PtSi₂ (space group Fm3̄m)
functional: HSE06 hybrid DFT
remark: without LO-TO splitting
highest phonon wavenumber at q = 0 (without LO–TO splitting): 313 cm-1

ScPd₂Al₃ (space group P6/mmm)
functional: r2SCAN meta-GGA
remark: without LO-TO splitting
highest phonon wavenumber at q = 0 (without LO–TO splitting): 506 cm-1